Calculated properties

When the Se primary knock-on atom (PKA) in WSe2 (2H phase, CN = 3 (W), 150-atom supercell, T = 0 K, r2SCAN+rVV10 lattice parameters, v₀ ∥ [-1 0.24 0.76 0.03], 38° from a bond axis, miss distance 1.0 Å to the Se atom 3.1 Å ahead) is calculated with r²SCAN molecular dynamics, the farthest excursion of the struck atom (after a recoil of 27.1 eV) is 7.15 Å and the farthest excursion of the struck atom (after a recoil of 29.7 eV) is 5.68 Å.

When the O primary knock-on atom (PKA) in HfO2 (monoclinic (baddeleyite), β = 99° with a < b < c, 3-coordinated by Hf, N = 192, T = 0 K, recoil direction d = [0.28 -0.91 -1], 45° from the direction to a bonded neighbour, 0.3 Å miss distance from the O atom 2.5 Å ahead) is calculated with r²SCAN molecular dynamics, the farthest excursion of the struck atom (after a recoil of 11.9 eV) is 1.08 Å, the farthest excursion of the struck atom (after a recoil of 17.2 eV) is 1.39 Å, the farthest excursion of the struck atom (after a recoil of 20.6 eV) is 1.69 Å, the farthest excursion of the struck atom (after a recoil of 24.8 eV) is 2.21 Å, the farthest excursion of the struck atom (after a recoil of 29.7 eV) is 2.56 Å and the farthest excursion of the struck atom (after a recoil of 35.7 eV) is 2.71 Å.